Crystal, Symmetry, Functional, Result
Na2BiSbSe4, P2/m, MACE-MPA-0 (machine-learned potential), shear modulus (VRH average) 17.94 GPa; Young's modulus (Voigt–Reuss–Hill average) 45.60 GPa; Hill-averaged Poisson ratio 0.271; polycrystalline longitudinal sound velocity 3.285 km s⁻¹; shear sound speed (polycrystalline) 1.842 km s⁻¹; ΘD (elastic) 203.0 K
Al4NP2As, P-4m2, GFN1-xTB (tight binding), shear modulus (VRH average) 32.85 GPa; Young's modulus (Voigt–Reuss–Hill average) 85.74 GPa; single-crystal elastic constant C11 132.7 GPa; single-crystal elastic constant C12 37.28 GPa; single-crystal elastic constant C13 55.52 GPa; single-crystal elastic constant C33 99.92 GPa
Ta3WNi2, Fmm2, MACE-MPA-0 (machine-learned potential), shear modulus (VRH average) 70.23 GPa; Young's modulus (Voigt–Reuss–Hill average) 193.0 GPa; highest Γ-point phonon frequency of the simulation cell 243.2 cm-1; enthalpy of mixing ΔH_mix from the I4/mcm end members W2Ni and Ta2Ni -24.06 meV/atom; Hill-averaged Poisson ratio 0.374; polycrystalline longitudinal sound velocity 4.772 km s⁻¹
Al7P3As2Sb2, R3m, PET-OMat-S (machine-learned potential), shear modulus (VRH average) 36.02 GPa; Young's modulus (Voigt–Reuss–Hill average) 91.03 GPa; single-crystal elastic constant C11 114.9 GPa; single-crystal elastic constant C12 38.02 GPa; single-crystal elastic constant C13 34.64 GPa; single-crystal elastic constant C33 134.2 GPa
Li2InScSe3S, P1, PET-MAD-S 1.6 (machine-learned potential), shear modulus (VRH average) 12.98 GPa; Young's modulus (Voigt–Reuss–Hill average) 34.60 GPa; Hill-averaged Poisson ratio 0.332; polycrystalline longitudinal sound velocity 3.788 km s⁻¹; shear sound speed (polycrystalline) 1.898 km s⁻¹; ΘD (elastic) 215.4 K
ordered K0.2Na0.8F, R-3m, PBEsol, shear modulus (VRH average) 27.30 GPa; Young's modulus (Voigt–Reuss–Hill average) 67.89 GPa; single-crystal elastic constant C11 76.63 GPa; single-crystal elastic constant C12 25.28 GPa; single-crystal elastic constant C13 28.72 GPa
Ba2SrAg, P4/mmm, PET-MAD-S 1.6 (machine-learned potential), shear modulus (VRH average) 8.79 GPa; Young's modulus (Voigt–Reuss–Hill average) 21.89 GPa; single-crystal elastic constant C11 30.95 GPa; single-crystal elastic constant C12 3.58 GPa; single-crystal elastic constant C13 8.00 GPa; single-crystal elastic constant C33 27.87 GPa
Zn2La2CuAgP4, Cm, PBEsol, shear modulus (VRH average) 30.39 GPa; Young's modulus (Voigt–Reuss–Hill average) 82.07 GPa; Hill-averaged Poisson ratio 0.350; polycrystalline longitudinal sound velocity 4.679 km s⁻¹; shear sound speed (polycrystalline) 2.247 km s⁻¹; ΘD (elastic) 279.8 K
Al2Se2S, Cm, MACE-MPA-0+D3(BJ) (machine-learned potential), shear modulus (VRH average) 22.13 GPa; Young's modulus (Voigt–Reuss–Hill average) 56.14 GPa; Hill-averaged Poisson ratio 0.269
Cu4Ni2Sn3Sb3, R32, PET-OMat-S (machine-learned potential), shear modulus (VRH average) 32.71 GPa; Young's modulus (Voigt–Reuss–Hill average) 87.66 GPa; highest Γ-point phonon frequency of the simulation cell 233.4 cm-1; enthalpy of mixing ΔH_mix from the P-6m2 end members Ni2SnSb and Cu2SnSb -3.030 meV/atom; Hill-averaged Poisson ratio 0.340; polycrystalline longitudinal sound velocity 4.080 km s⁻¹
AgHg2GaSe2S2, Cm, PBEsol, shear modulus (VRH average) 13.72 GPa; Young's modulus (Voigt–Reuss–Hill average) 37.43 GPa; Hill-averaged Poisson ratio 0.364; polycrystalline longitudinal sound velocity 3.088 km s⁻¹; shear sound speed (polycrystalline) 1.427 km s⁻¹; ΘD (elastic) 164.4 K
ordered In0.25Ga0.5Al0.25Sb, P3m1, PET-MAD-S 1.6 (machine-learned potential), shear modulus (VRH average) 26.22 GPa; Young's modulus (Voigt–Reuss–Hill average) 66.38 GPa; single-crystal elastic constant C11 85.48 GPa; single-crystal elastic constant C12 31.42 GPa; single-crystal elastic constant C13 22.76 GPa; single-crystal elastic constant C33 100.4 GPa
BaMg3C4N8, R-3m, PET-OMAD-S (machine-learned potential), shear modulus (VRH average) 28.35 GPa; Young's modulus (Voigt–Reuss–Hill average) 75.89 GPa; single-crystal elastic constant C11 112.9 GPa; single-crystal elastic constant C12 37.66 GPa; single-crystal elastic constant C13 52.94 GPa; single-crystal elastic constant C33 241.9 GPa
YLaRu2Sn2, P4mm, MACE-MPA-0 (machine-learned potential), shear modulus (VRH average) 31.15 GPa; Young's modulus (Voigt–Reuss–Hill average) 80.38 GPa; single-crystal elastic constant C11 118.3 GPa; single-crystal elastic constant C12 46.58 GPa; single-crystal elastic constant C13 40.02 GPa; single-crystal elastic constant C33 91.08 GPa
Mg3ZnCd2Cl6, C2/m, PET-OMat-S (machine-learned potential), shear modulus (VRH average) 4.15 GPa; Young's modulus (Voigt–Reuss–Hill average) 9.93 GPa; highest Γ-point phonon frequency of the simulation cell 368.5 cm-1; Hill-averaged Poisson ratio 0.198; polycrystalline longitudinal sound velocity 2.081 km s⁻¹; shear sound speed (polycrystalline) 1.277 km s⁻¹
In4GaAlN6, P3m1, GFN1-xTB (tight binding), shear modulus (VRH average) 32.20 GPa; Young's modulus (Voigt–Reuss–Hill average) 85.48 GPa; single-crystal elastic constant C11 127.0 GPa; single-crystal elastic constant C12 59.11 GPa; single-crystal elastic constant C13 55.75 GPa; single-crystal elastic constant C33 148.6 GPa